Simulation summary

Q: What does r²SCAN with HSE06 band edges give for interstitial P in cubic Sc2O3 (Ia-3) (remark: a lower state may be missing; the host's gap may be too narrow)?
A: The charge-state transition level (-/+) referenced to the VBM is 3.81 eV and the charge-state transition level (-/+) under the CBM is 1.88 eV.